hexagonal GeO2, titanium diffusing interstitially, path: the lowest for long-range travel along one line, charge +4 by HSE (remark: a rival form or path lies close; not checked against measurements) -> migration volume (positive if pressure raises the barrier) 4.2 Å^3, dE_m/dε for in-plane biaxial strain, (001) plane (ε > 0 in tension) -16 meV/%, lowest (signed) strain coefficient of the migration energy among orientations, under uniaxial tension along [100] -54 meV/%, highest change in migration barrier per unit tensile strain over all orientations, uniaxial stress along [100] 23 meV/%
ZrSiO4 (space group I41/amd), F on O's site next to a vacancy of Si, in its lowest form at each charge by HSE (remark: not checked against measurements) -> formation energy change ΔE_form at the VBM for defect charge -3 and a -1.5% hydrostatic change in cell volume 199 meV, formation energy change ΔE_form at the VBM for defect charge -3 and a +1.5% hydrostatic change in cell volume -230 meV, ΔE_form (-2% biaxial strain, (001) plane, q = -3, EF at VBM) 199 meV, ΔE_form (+2% biaxial strain, (001) plane, q = -3, EF at VBM) -316 meV, E_form(ε = -1%) − E_form(ε = 0), uniaxial σ ∥ [100], q = -3, EF = EV, lowest-energy orientation 38 meV, E_form(ε = +1%) − E_form(ε = 0), uniaxial σ ∥ [100], q = -3, EF = EV, lowest-energy orientation -79 meV
aqueous oxidation of the Si-Si bond of SiHF2-SiH3 (a silicon cluster model) by peracetic acid with HF, 3 further explicit waters, etchant at 1 mol/L, its parts already together, multistep oxidation by LC-ωPBE-D3(BJ)/SMD//B3LYP-D4 (remark: this method missed its lab check; the change with temperature is unreliable) -> log10(k_Eyring/s⁻¹) per bond at 80 °C with 1 mol/L pre-associated etchant 0.9
vacancy on the Si site near the interface of the HfO2/SiO2 layers on Si(110), 0.6 Å into the Si from interface 4, the lower (110) face of Si against SiO2, at a site bonded to 1 O + 3 Si by HSE (remark: one site in one model) -> net spin moment of the cell at charge -1 1 μ_B, minimum O-Si distance across the vacancy (q = -1) 1.70 Å, Hirshfeld spin on the main spin-bearing atom, Si, q = -1 0.46 μ_B
Si vacancy near the interface of a SiO2 layer on 4H-SiC(11-20), 0.7 Å into the 4H-SiC from interface 1, at a site bonded to 3 C + 1 O by HSE (remark: one site in one model; a metastable level; the defect moves or rebonds away from this site; includes a wider rearrangement of the stack; this method missed its lab check) -> (+1/0) charge transition level above the VBM of 4H-SiC 3.08 eV, EC − ε(+1/0) of 4H-SiC 0.06 eV, trap energy ET − EV for the +1/0 transition, with respect to the a-SiO2 valence band 5.48 eV, trap level (+1/0) below EC of a-SiO2 1.99 eV
β-Si3N4(0001) with 6.0 NH2 and 6.0 NH per nm², band of the symmetric Si-N stretch of N bonded to Hf and two Si (mixed with the Si-N stretch of NH bonded to Hf and Si; one mode per cell) at the reacting site after the step N-H* + N-Hf(NH2)3* → (N)2Hf(NH2)2* + NH3 (earlier: HfCl4 binds at N-H and loses Cl as HCl, then NH3 replaces the grafted group's Cl with NH2, releasing HCl (three times)), 1.5 nm² cell by r2SCAN+rVV10 (remark: not checked against measurements; the product may have lower forms) -> out-of-plane IR intensity per cell 6.2 km/mol
reaction Co(Me-amd)2* → Co(CH3NC(CH3)NCH2)(Me-amd)* + H* on Co/Si-terminated CoSi(100) precovered with 10.2 H per nm², 1.56 nm² cell, Me-amd: N,N'-dimethylacetamidinate by RPBE//rev-vdW-DF2 (remark: the barrier may be far too high, as the path may not begin at the reactant's lowest pose) -> forward barrier Ea,fwd, referenced to the adsorbed reactant 2.19 eV
hydroxylated hexagonal La2O3(0001) (10.0 OH/nm²), surface O atom (bonded to 3 La, and to Al of the adsorbate; 0.3 Å below the adsorbate-free surface's top heavy atom) beside the adsorbed product of the step O-AlMeCl* + H2O → O-AlCl(OH)* + CH4 (earlier: AlMe2Cl monomer binds at O-H and loses Me as CH4), coverage 0.83 per nm² by HSE06 ΔSCF on r2SCAN+rVV10 geometries (remark: its lab check passed, but had no case like this; one of several forms of this termination; the surface is metastable, as it has a lower form; the product may have lower forms; a little less sure, as it converged slowly) -> O 1s binding energy (referenced to the vacuum level of the adsorbate-free surface, calibrated to one measured line) 532.76 eV
bare Pd(111), ordered monolayer of the amine C12H27N (R-NH2 → RNH2*, R = dodecyl), 4.36 molecules per nm², 2 per cell by r2SCAN+rVV10 on rev-vdW-DF2 geometries (remark: not checked against measurements; r2SCAN+rVV10's magnetism here may be an artefact) -> per-molecule reaction energy ΔEr (from the uncoated surface and gaseous reactant, ΔEr < 0 favorable) -1.97 eV, work function of the bare surface 5.34 eV
amorphous In-Ga-O with In:Ga = 1:5, O atom (bonded to 1 In and 2 Ga at 1.88 to 2.14 Å), defect-free, quenched sample 7 by LAK on r2SCAN geometries (remark: such values missed their lab check; a learned potential made the glass) -> C_Q(¹⁷O) 4.36 MHz
gaseous SnMe3(NH2), name: amidotrimethyltin by binary-encounter-Bethe (BEB) theory on G0W0 levels//ωB97X-D3(BJ) (remark: this method missed its lab check) -> maximum total electron-impact ionization cross section 16.9 Å²
Al(C2H5)3 adsorbed on Al-terminated θ-CuAl2(001) precovered with 2.2 Me-amd per nm², 1.83 nm² cell, Me-amd: N,N'-dimethylacetamidinate by RPBE//rev-vdW-DF2 (remark: the same calculation in rev-vdW-DF2 missed its lab check on clean surfaces; the surface itself rearranges; the layer has a lower arrangement that the search missed; the clean surface's cell may differ in width) -> ΔE_ads relative to the clean surface (positive = weaker adsorption) 1.20 eV
CoCp2 adsorbed on bare Cu(100), coverage 0.99 per nm², intact by r2SCAN+rVV10 -> surface deformation energy 0.02 eV, distortion energy of the adsorbate, E_dist,ads 0.05 eV, interaction energy of adsorbate and substrate frozen in their adsorbed geometries -1.30 eV, nonlocal vdW term of the adsorption energy -0.56 eV
alpha-phase Al2O3 with a clean exposed (1-102) plane, ordered monolayer of the amine C10H6F17N (R-NH2 → RNH2*, R = 1H,1H,2H,2H-perfluorodecyl) by rev-vdW-DF2 (remark: not checked against measurements; a small difference, which magnifies errors) -> reaction energy per additional molecule as coverage goes from 2.05 to 2.74 nm⁻² (negative if favourable) -2.1 eV, reaction energy per additional molecule as coverage goes from 2.74 to 3.08 nm⁻² (negative if favourable) -2.4 eV
OH-terminated amorphous InGaZnO4 (6.9 OH nm⁻²), band of the Mo-Cl stretch of Cl bonded to Mo (mixed with the In-O stretch of OH bonded to Ga and In; one mode per cell) at the reacting site before the step O-H* + O-MoO2Cl* → (O)2MoO2* + HCl (earlier: MoO2Cl2 binds at O-H and loses Cl as HCl), 1.2 nm² cell by r2SCAN+rVV10 (remark: one small patch, and a learned potential made the glass) -> mean length of the bonds involved in the stretch 2.338 Å, longitudinal Cartesian force constant between the bonded atoms 10.7 eV/Å²
MgZnO2 (Pmc21) with Cl replacing 3.12% of the O atoms, i.e. 1.3×10²¹ Cl atoms per cm³, ordered alloy, periodic array of neutral dopants, site beside 2 Mg and 2 Zn, at the undoped r2SCAN lattice, site symmetry m, no spin-orbit coupling by TASK on r2SCAN geometries (remark: not checked against measurements; another form is close in energy, and other methods may prefer it) -> n/ND 1
cubic GaP, magnesium on the gallium site complexed with oxygen on the phosphorus site, charge -2, Cs symmetry, local vibrational mode: the 4th highest of 4, in a phonon gap by r²SCAN -> KE(defect Mg)/KE(mode) 0.15, squared amplitude of the normalised mass-weighted eigenvector on a P atom 2.59 Å from the defect Mg, larger of 2 such values 0.13, fraction of the mode's kinetic energy on a P atom 2.59 Å from the defect's Mg atom (smaller fraction of 2 such atoms) 0.13, squared amplitude of the normalised mass-weighted eigenvector on a Ga atom 1.91 Å from the defect O, larger of 2 such values 0.09, fraction of the mode's kinetic energy on a Ga atom 1.91 Å from the defect's O atom (smaller fraction of 2 such atoms) 0.09, KE(defect O)/KE(mode) 0.04
amorphous 2:1:1 indium-gallium-zinc oxide, Ga atom (bonded to 4 O; 3.43 Å from the defect) at an O vacancy holding one H (charge -1; as H on metal; the missing O was bonded to 1 In, 1 Ga and 1 Zn; nearest metals Ga at 1.5 Å, In at 1.9 Å, Zn at 2.4 Å, Ga at 3.4 Å and Ga at 3.6 Å) by r²SCAN (remark: such values missed their lab check; a learned potential made the glass; it may ionize in a larger cell; metals trap two of the electrons, and in HSE06 such forms are almost never as stable as charge +1) -> ⁷¹Ga quadrupolar coupling constant C_Q 18.7 MHz, electric field gradient asymmetry parameter 0.46
amorphous HfO2 surface at a coverage of 6.7 OH per nm², Hf atom (in Cl2Hf; bonded to 2 Cl, and to 4 O of the surface) of the adsorbed product of the step O-H* + O-HfCl3* → (O)2HfCl2* + HCl (earlier: HfCl4 binds at O-H and loses Cl as HCl), coverage 0.84 per nm² by r2SCAN ΔSCF on r2SCAN+rVV10 geometries (remark: not checked against measurements; one small patch, and a learned potential made the glass; the product may have lower forms; less sure for a transition metal in a compound) -> Hf 4f7/2 chemical shift referenced to the hafnium atom bonded to 4 Cl in the free HfCl4 molecule -3.25 eV, initial-state Hf 4f7/2 chemical shift referenced to Hf bonded to 4 Cl atoms in the free HfCl4 molecule -2.22 eV, Hf 4f7/2 final-state shift (screening part only) vs. Hf bonded to 4 Cl in HfCl4(g) -1.03 eV
the aqueous cleavage of the Sc-O bond of Sc(OH)2(H2O)-OSi(OH)3 (a cluster model of a silicate of Sc) by HF, 3 further explicit waters, etchant at 1 mol/L, a path on which the metal first binds the new group by ωB97M-V/SMD//B3LYP-D4 (remark: this method missed its lab check; includes the metal's uptake of water; the metal may hold too few waters; forms with a further bridge, which can be much lower, were left out) -> Gibbs free energy of the reactant complex relative to the separated reactants at 25 °C -69.8 kJ mol⁻¹, ΔG‡(TS1) vs. separated reactants (Sc–F formation, 25 °C) -38.9 kJ mol⁻¹, G_rel of the intermediate after coordination of a new non-water ligand to the metal and before bond cleavage (25 °C, reference: separated reactants) -95.6 kJ mol⁻¹, Gibbs energy of the Sc–O cleavage transition state (TS2) at 25 °C measured from the reactants at infinite separation -41.2 kJ mol⁻¹, free energy of the product complex with respect to the isolated reactants at 25 °C -79.5 kJ mol⁻¹
lone Co adatom on two epitaxial Cu monolayers strained to the in-plane lattice of the underlying Rh(111) by GGA-PBEsol (remark: not checked against measurements; the added element's arrangement is assumed) -> Ed (hopping, easiest direction) 0.038 eV, barrier for replacement of a surface-layer atom by the adatom (exchange process) 0.318 eV
amorphous In-Zn-O with In:Zn = 1:3, O atom (bonded to 2 In and 2 Zn; 3.66 Å from the defect) at an O vacancy holding one H (charge +1; as H on metal; the missing O was bonded to 1 In and 3 Zn; nearest metals Zn at 1.7 Å, Zn at 2.2 Å, In at 2.2 Å, Zn at 2.5 Å and Zn at 3.2 Å) by r²SCAN (remark: such values missed their lab check; a learned potential made the glass) -> C_Q(¹⁷O) -1.89 MHz, electric field gradient asymmetry parameter 0.43
reactant complex of the gas-phase ligand exchange Mo(CH2CHCH2)Cp(CO)2 + AlH(CH3)2 → MoHCp(CO)2 + Al(CH2CHCH2)(CH3)2, singlet by ωB97X-D3(BJ) -> Al–C distance (bond formed in the reaction) 4.16 Å, MBO of the Al–C bond that forms in the reaction 0.00
reactant complex of the gas-phase protolysis Cu(dmap)2 + CH3OH → Cu(CH3O)(dmap) + Hdmap, doublet; Hdmap: 1-dimethylamino-2-propanol, dmap: 1-dimethylamino-2-propoxide by PW6B95-D3(BJ)//ωB97X-D3(BJ) (remark: not checked against measurements) -> relative enthalpy ΔH at 298 K (isolated reactants taken as zero) -45.0 kJ mol⁻¹
InP (space group F-43m), ordered substitutional alloy with Si occupying 1/8 of the In sites, neutral In7SiP8 cell of symmetry F-43m by r²SCAN (remark: good to about 1 Å³) -> ΔV per Si atom vs. the undoped host -11.3 Å^3
4H-SiC, vanadium on the silicon site complexed with a vacancy on the silicon sublattice, 4H polytype, charge -2, spin 1/2, on the hexagonal site of Si and the quasi-cubic site of Si, about C1 symmetry, nucleus: Si with 4 C at 1.82 to 1.91 Å, 1.82 Å from the atom with the most spin by PBEsol on HSE06 geometries (remark: the ground state is unsure; the isotropic part lacks core polarization) -> Si-29 contact hyperfine constant 18.4 MHz, anisotropic ²⁹Si hyperfine constant b (A∥ = a + 2b) 0.34 MHz
Ni2Al3 (space group P-3m1), cleavage on the (01-12) plane, D513 structure, cut between atomic planes 1.83 Å apart, with Ni and Al outermost on both sides by r²SCAN (remark: not checked against measurements; the indices depend on the axes' setting, which may be turned 180° about c from the usual one) -> ideal work of separation to form two surfaces relaxed with (1×1) periodicity 4.09 J/m², rigid decohesion energy (sum over both surfaces, no relaxation) 4.22 J/m², maximum traction under rigid separation 28.3 GPa, opening δ at σ_max 0.6 Å, unrelaxed cleavage energy per broken bond 0.56 eV
reaction SiH2I2* → SiH2I* + I* on Si-terminated NiSi2(111) precovered with 1.7 PF3 per nm², 1.15 nm² cell by RPBE//rev-vdW-DF2 (remark: an adsorbed state may be short-lived; only an estimate, as no saddle converged; the reactant is unbound in this method, so this means little) -> forward barrier Ea,fwd, referenced to the adsorbed reactant 0.33 eV
aqueous Si–N bond breaking in Si(NHSiH3)(OH)2–NHSiH3 (model cluster for silicon nitride) by the HO2⁻ ion without breaking its O–O bond, 3 further explicit waters, etchant at 1 mol/L, associative path by ωB97M-V/C-PCM//B3LYP-D4 (remark: this method missed its lab check) -> free energy of the product complex with respect to the isolated reactants at 25 °C -25.8 kJ mol⁻¹
Ru (space group Fm-3m), in shear on (111) along [-1-12], other stresses relaxed by r²SCAN (remark: past the first instability in r2SCAN) -> d_min(Ru–Ru) at peak stress (neighbor pairs of the unstrained lattice) 2.49 Å, length of the longest original Ru–Ru bond at the stress maximum 2.93 Å
amorphous 1:1:2 indium-gallium-zinc oxide, O atom (neighbours Ga at 1.83 Å (which has 4 O), Zn at 1.92 Å (4 O), Zn at 1.92 Å (4 O); 3.45 Å from the defect) at an O vacancy (charge +2; the missing O was bonded to 4 Zn; nearest metals Zn at 2.2 Å, Zn at 2.5 Å, Zn at 2.6 Å, Ga at 3.3 Å and Ga at 3.6 Å) by HSE06 on r2SCAN geometries (remark: such values missed their lab check; a learned potential made the glass) -> C_Q(¹⁷O) 4.50 MHz, electric field gradient asymmetry parameter 0.37
zinc-blende AlP, manganese on the aluminum site by HSE (remark: this method missed its lab check on levels) -> FWHM at room temperature of the luminescence from electron capture by a centre of charge 0 0.27 eV